First-principles data

Formula, Method, E_rel (start = 0) [eV]
"Si: silicon with 2 O and 1 S added, and 1 Si removed, in charge state +2, structure d380cc", PBEsol, -1.37